DFT results

Zn₂Cd₃SeS₄ (Cm); DFT (r2SCAN); electron effective mass 0.15 m_e
AgCuCdSiSe₄ (I-4); DFT (r2SCAN); electron effective mass 0.10 m_e
SrCu₂SiS₄ (I-42m); r2SCAN+D3(BJ)-ATM; electron effective mass 0.50 m_e
CaHgF₄ (P4/mmm); DFT (LDA); electron effective mass 0.47 m_e
Zn₃CdO₂SeS (P1); r2SCAN+D3(BJ)-ATM; electron effective mass 0.14 m_e
KCuGaBO₄ (I-4); hybrid DFT (HSE06); electron effective mass 0.39 m_e
KNbTe₂ (P-6m2); SCAN (remark: doubtful); electron effective mass 0.47 m_e
Li₂ZnSiS₄ (I-42m); hybrid DFT (HSE06); electron effective mass 0.28 m_e
BaSrYAsO6 (F-43m); MS-B86bl; electron effective mass 0.52 m_e
Nb₃VO₁₀ (Pm); SCAN+rVV10; electron effective mass 1.23 m_e
Ba₂SrNSb (P4/mmm); hybrid DFT (HSE06); electron effective mass 0.17 m_e
Ba₂SrBr₆ (P-62m); PBEsol+D3; electron effective mass 0.50 m_e
Cs₂TaOBr₃Cl₂ (Fmm2); DFT (PBEsol) (remark: doubtful); electron effective mass 1.39 m_e
Cs₂TlPO₄ (Imm2); DFT (PBEsol); electron effective mass 0.88 m_e
BeCd2ZnTe4 (R3m); r2SCAN+D4; electron effective mass 0.13 m_e
Ca2PBr (R-3m); DFT (LDA); electron effective mass 0.41 m_e
CaPdF₆ (Fm-3m); DFT (LDA) (remark: doubtful); electron effective mass 1.57 m_e
Zn4SSeTe2 (P3m1); DFT (r2SCAN); electron effective mass 0.15 m_e
Ag₂CdSnBr₆ (R3); AM05 (remark: doubtful); electron effective mass 1.08 m_e
K₂PtSeS (C2/c); DFT (r2SCAN); electron effective mass 0.58 m_e
K3Ta2AsO9 (P-3m1); DFT (PBEsol); electron effective mass 0.65 m_e
chalcopyrite LiInS₂ (I-42d); HSEsol+SOC; electron effective mass 0.30 m_e
KLi₂SbSeS₃ (Cm); DFT (r2SCAN); electron effective mass 0.67 m_e
Sr₂RuInO₆ (Fm-3m); DFT (r2SCAN) (remark: not the ground state); electron effective mass 1.67 m_e
KLi2Sb (Pmmn); DFT (PBEsol); electron effective mass 0.25 m_e
Mo₃S₅Se (P3m1); rVV10; electron effective mass 0.69 m_e
NaLi2Sb (R3m); SG4; electron effective mass 0.12 m_e
Pb₂HgO₂I₂ (C2/m); DFT (LDA); electron effective mass 0.38 m_e
Ga₂Te₂BrI (Cm); DFT (r2SCAN) (remark: doubtful); electron effective mass 0.38 m_e
SrCd₂O₃ (Immm); AK13; electron effective mass 0.32 m_e
Sc₃In₃Ga₂N₈ (P2/m); DFT (r2SCAN); electron effective mass 0.22 m_e
BaLa₂SnO₆ (R3); DFT (LDA); electron effective mass 0.52 m_e